formula & space group & case & method & remark & result \\
\hline
low quartz (silicon dioxide) & - & $\mathrm{Mg_{Si}}$-$\mathrm{B_{Si}}$ associate, charge 0, spin 1/2, about C1 symmetry, nucleus: B with 3 O at 1.35 to 1.38 Å, part of the defect, 3.04 Å from the atom with the most spin & hybrid DFT (HSE06) & - & boron-11 quadrupole coupling constant (QCC) 3.32 MHz; EFG asymmetry parameter η 0.16; integrated spin magnetization in the atom's Voronoi volume 0.000 electrons \\
boron nitride & F-43m, No. 216 & $\mathrm{V_{N}}$-$\mathrm{V_{B}}$ associate, charge +1, spin 1/2, about Cs symmetry, nucleus: B with 4 N at 1.52 to 1.58 Å, 1.52 Å from the atom with the most spin, mean of 2 alike & hybrid DFT (HSE06) & - & boron-11 quadrupole coupling constant (QCC) -0.61 MHz; EFG asymmetry parameter η 0.79; integrated spin magnetization in the atom's Voronoi volume -0.004 electrons; l = 0 projected spin population in the atom's PAW sphere -0.004 electrons; spin-up minus spin-down p occupation in the atom's PAW sphere -0.011 electrons \\
β-Si3N4 & P63/m & B on Si's site next to O on N's site, charge -1, spin 1/2, on the N site with 3 Si at a mean 1.74 Å, about C1 symmetry, nucleus: B with 3 N at 1.52 to 1.55 Å and 1 Si at 2.27 Å, part of the defect and with the most spin & hybrid DFT (HSE06) & this charge is never the stable one & boron-11 quadrupole coupling constant (QCC) 0.24 MHz; EFG asymmetry parameter η 0.49; integrated spin magnetization in the atom's Voronoi volume 0.495 electrons; l = 0 projected spin population in the atom's PAW sphere 0.027 electrons; spin-up minus spin-down p occupation in the atom's PAW sphere 0.269 electrons \\